r2SCAN run on Ir-Pt compound IrPt, slab cut parallel to the (001) plane, around 8 angstroms thick, outermost iridium swapped out for rhodium finished: density of states within about 0.2 eV of the Fermi level = 1.272 states/eV per atom